Relaxed structures from a DFT study of Ge on Zr's site next to N on O's site in ZrO2 (P21/c); at a 3-fold site of O

They can include metastable forms, forms that only their symmetry keeps from distorting, and reference structures, such as a clean host or a free molecule. Many lattices were held, and may come from another functional. Learned potentials proposed many of the starting structures, and made any amorphous part.

A supercell with the defect (1 Ge, 1 N, 47 O and 23 Zr atoms, charge +4, net moment 1 μB), relaxed in r2SCAN:
72
Lattice="-6.0151 5.2249 5.2704 -6.0151 -5.2249 5.2704 3.43 0 10.5114" pbc="T T T"
N -2.675 -0.72 3.458
Ge -0.931 -0.059 3.85
Zr -4.76 2.553 4.243
O -3.089 -1.592 4.318
O -0.992 1.238 5.098
O -0.604 -1.223 5.294
O -5.792 -1.289 5.364
O -5.76 3.928 5.402
O -3.836 1.578 5.866
O -3.87 -3.447 5.986
Zr -2.196 2.808 6.328
Zr -2.127 -2.416 6.39
Zr -5.087 0.176 6.751
Zr 0.087 0.25 6.835
O -3.379 -0.946 7.056
O -1.519 1.356 7.737
O -6.694 -3.969 7.832
O -6.653 1.327 7.8
O -6.212 -1.356 7.992
O -1.026 -1.349 7.973
O -6.168 3.926 8.015
O -4.278 0.926 8.586
O -4.372 -4.346 8.683
O -9.524 0.909 8.719
O 0.79 0.924 8.713
Zr -2.601 -0.214 8.918
Zr -7.794 -0.199 8.99
Zr 2.46 -0.218 9.016
Zr -5.463 -2.716 9.425
Zr -5.467 2.323 9.424
O -8.946 -1.818 9.637
O -3.805 -1.667 9.731
O -3.826 3.539 9.77
O -7.103 1.307 10.405
O -1.987 1.272 10.388
O -6.661 -1.27 10.637
O -1.499 -1.272 10.593
O -4.767 -3.471 11.338
O -4.727 1.672 11.289
O 0.37 1.631 11.439
Zr -3.071 -2.396 11.633
Zr -3.064 2.856 11.636
Zr -0.957 0.193 11.895
Zr -11.02 0.262 12.014
Zr -5.967 0.211 12.063
O -9.396 -0.931 12.323
O -4.251 -0.879 12.384
O -4.312 4.267 12.433
O 0.65 -1.085 12.676
O -2.45 -3.892 13.047
O -7.549 1.351 13.041
O -2.135 1.329 13.138
O -7.066 -1.328 13.292
O -1.937 -1.343 13.254
O -1.968 3.923 13.28
O -5.156 0.965 13.933
Zr -8.63 -0.218 14.28
Zr -3.517 -0.237 14.276
Zr -1.413 -2.897 14.629
Zr -6.429 -2.792 14.687
Zr -6.398 2.39 14.698
O -4.707 -1.732 15.036
O -4.766 3.625 15.184
O -2.845 -3.981 15.704
O -7.967 1.271 15.675
O -2.869 1.302 15.698
O -7.502 -1.285 15.929
O -5.634 1.711 16.597
Zr -3.966 -2.395 16.919
Zr -3.905 2.724 16.896
Zr -6.85 0.215 17.325
O -5.123 -0.875 17.614

A supercell with the defect (1 Ge, 1 N, 47 O and 23 Zr atoms, charge +4, net moment 1 μB), relaxed in HSE06:
72
Lattice="-6.0151 5.2249 5.2704 -6.0151 -5.2249 5.2704 3.43 0 10.5114" pbc="T T T"
N -2.661 -0.742 3.457
Ge -0.933 -0.065 3.848
O -3.098 -1.583 4.316
Zr -4.765 2.564 4.255
O -0.975 1.231 5.085
O -0.618 -1.227 5.299
O -5.802 -1.287 5.368
O -5.772 3.929 5.409
O -3.836 1.58 5.86
O -3.862 -3.455 5.97
Zr -2.202 2.818 6.331
Zr -2.129 -2.421 6.394
Zr -5.079 0.18 6.755
Zr 0.089 0.25 6.834
O -3.386 -0.958 7.07
O -1.509 1.356 7.728
O -6.684 -3.973 7.831
O -6.643 1.328 7.797
O -6.221 -1.355 7.998
O -1.039 -1.347 7.977
O -6.162 3.931 8.024
O -4.268 0.941 8.572
O -4.354 -4.321 8.663
O -9.515 0.923 8.7
O 0.797 0.937 8.695
Zr -2.605 -0.213 8.914
Zr -7.796 -0.202 8.989
Zr 2.453 -0.215 9.015
Zr -5.458 -2.715 9.428
Zr -5.462 2.322 9.427
O -8.964 -1.79 9.668
O -3.818 -1.646 9.75
O -3.836 3.557 9.788
O -7.089 1.306 10.405
O -1.973 1.274 10.38
O -6.671 -1.274 10.644
O -1.508 -1.272 10.597
O -4.756 -3.485 11.322
O -4.712 1.657 11.273
O 0.381 1.618 11.416
Zr -3.076 -2.394 11.632
Zr -3.068 2.865 11.634
Zr -0.954 0.2 11.883
Zr -11.014 0.266 12.018
Zr -5.96 0.214 12.065
O -9.402 -0.936 12.343
O -4.264 -0.896 12.403
O -4.321 4.258 12.447
O 0.642 -1.089 12.688
O -2.437 -3.891 13.043
O -7.534 1.352 13.037
O -2.106 1.334 13.137
O -7.077 -1.325 13.301
O -1.953 -1.342 13.255
O -1.983 3.928 13.287
O -5.145 0.977 13.916
Zr -8.634 -0.216 14.282
Zr -3.52 -0.24 14.273
Zr -1.411 -2.898 14.627
Zr -6.423 -2.791 14.686
Zr -6.392 2.389 14.7
O -4.715 -1.717 15.051
O -4.767 3.628 15.191
O -2.833 -3.979 15.698
O -7.953 1.274 15.671
O -2.861 1.306 15.697
O -7.513 -1.286 15.936
O -5.62 1.694 16.579
Zr -3.966 -2.392 16.915
Zr -3.906 2.716 16.891
Zr -6.846 0.216 17.33
O -5.134 -0.895 17.636

A supercell with the defect (1 Ge, 1 N, 47 O and 23 Zr atoms, charge +4, net moment 1 μB), relaxed in PBEsol:
72
Lattice="-6.0151 5.2249 5.2704 -6.0151 -5.2249 5.2704 3.43 0 10.5114" pbc="T T T"
N -2.685 -0.724 3.447
Ge -0.936 -0.062 3.847
O -3.097 -1.593 4.316
Zr -4.766 2.555 4.251
O -0.991 1.241 5.103
O -0.605 -1.228 5.304
O -5.795 -1.288 5.364
O -5.763 3.932 5.403
O -3.841 1.592 5.88
O -3.865 -3.445 5.981
Zr -2.196 2.82 6.334
Zr -2.12 -2.411 6.391
Zr -5.089 0.183 6.755
Zr 0.085 0.259 6.835
O -3.38 -0.946 7.056
O -1.517 1.358 7.74
O -6.684 -3.958 7.827
O -6.651 1.325 7.8
O -6.216 -1.355 7.993
O -1.026 -1.35 7.975
O -6.165 3.918 8.009
O -4.277 0.918 8.59
O -4.367 -4.347 8.683
O -9.52 0.913 8.714
O 0.794 0.927 8.71
Zr -2.597 -0.223 8.917
Zr -7.792 -0.207 8.99
Zr 2.462 -0.222 9.014
Zr -5.465 -2.724 9.424
Zr -5.467 2.315 9.426
O -8.956 -1.807 9.652
O -3.804 -1.671 9.731
O -3.827 3.538 9.771
O -7.099 1.304 10.407
O -1.99 1.271 10.387
O -6.663 -1.27 10.637
O -1.499 -1.269 10.592
O -4.766 -3.468 11.337
O -4.725 1.673 11.29
O 0.371 1.629 11.427
Zr -3.069 -2.39 11.63
Zr -3.065 2.866 11.637
Zr -0.966 0.204 11.895
Zr -11.016 0.272 12.015
Zr -5.968 0.217 12.063
O -9.394 -0.924 12.332
O -4.253 -0.881 12.385
O -4.313 4.273 12.432
O 0.644 -1.09 12.667
O -2.448 -3.891 13.043
O -7.544 1.353 13.043
O -2.139 1.338 13.14
O -7.068 -1.33 13.293
O -1.941 -1.343 13.252
O -1.97 3.926 13.281
O -5.155 0.959 13.932
Zr -8.625 -0.225 14.283
Zr -3.517 -0.244 14.274
Zr -1.415 -2.902 14.626
Zr -6.432 -2.802 14.689
Zr -6.396 2.384 14.7
O -4.711 -1.73 15.038
O -4.758 3.613 15.175
O -2.842 -3.982 15.702
O -7.961 1.272 15.676
O -2.865 1.3 15.7
O -7.505 -1.284 15.93
O -5.626 1.707 16.593
Zr -3.965 -2.386 16.914
Zr -3.898 2.726 16.893
Zr -6.852 0.223 17.326
O -5.131 -0.882 17.622

A supercell with the defect (1 Ge, 1 N, 47 O and 23 Zr atoms, charge +4, net moment 1 μB), relaxed in RPBE:
72
Lattice="-6.0151 5.2249 5.2704 -6.0151 -5.2249 5.2704 3.43 0 10.5114" pbc="T T T"
N -2.7 -0.69 3.451
Ge -0.932 -0.057 3.846
Zr -4.749 2.541 4.238
O -3.103 -1.571 4.321
O -1.005 1.241 5.109
O -0.594 -1.23 5.301
O -5.785 -1.289 5.363
O -5.744 3.928 5.396
O -3.834 1.58 5.876
O -3.88 -3.433 6.004
Zr -2.192 2.807 6.326
Zr -2.124 -2.412 6.396
Zr -5.088 0.177 6.754
Zr 0.088 0.252 6.836
O -3.372 -0.936 7.048
O -1.528 1.357 7.741
O -6.701 -3.954 7.823
O -6.662 1.324 7.804
O -6.202 -1.355 7.991
O -1.013 -1.353 7.973
O -6.166 3.914 8.001
O -4.283 0.913 8.603
O -4.391 -4.372 8.706
O -9.534 0.895 8.743
O 0.779 0.904 8.735
Zr -2.594 -0.217 8.92
Zr -7.794 -0.204 8.99
Zr 2.468 -0.225 9.016
Zr -5.466 -2.718 9.424
Zr -5.471 2.318 9.424
O -8.923 -1.858 9.599
O -3.791 -1.69 9.71
O -3.817 3.522 9.752
O -7.118 1.305 10.408
O -2.001 1.273 10.391
O -6.654 -1.264 10.633
O -1.489 -1.267 10.59
O -4.741 1.687 11.307
O -4.78 -3.45 11.362
O 0.361 1.645 11.46
Zr -3.069 -2.39 11.635
Zr -3.061 2.854 11.638
Zr -0.959 0.202 11.9
Zr -11.02 0.266 12.01
Zr -5.975 0.215 12.062
O -9.386 -0.919 12.3
O -4.241 -0.857 12.361
O -4.302 4.278 12.416
O 0.65 -1.075 12.661
O -2.463 -3.892 13.047
O -7.564 1.351 13.048
O -2.149 1.331 13.143
O -7.057 -1.332 13.288
O -1.934 -1.345 13.252
O -1.954 3.919 13.274
O -5.166 0.953 13.95
Zr -8.63 -0.224 14.282
Zr -3.517 -0.239 14.275
Zr -1.42 -2.899 14.63
Zr -6.431 -2.798 14.686
Zr -6.402 2.385 14.701
O -4.698 -1.748 15.014
O -4.755 3.609 15.169
O -2.858 -3.985 15.706
O -7.979 1.268 15.679
O -2.873 1.295 15.7
O -7.493 -1.283 15.926
O -5.645 1.727 16.618
Zr -3.966 -2.39 16.92
Zr -3.901 2.725 16.894
Zr -6.855 0.217 17.325
O -5.113 -0.853 17.591
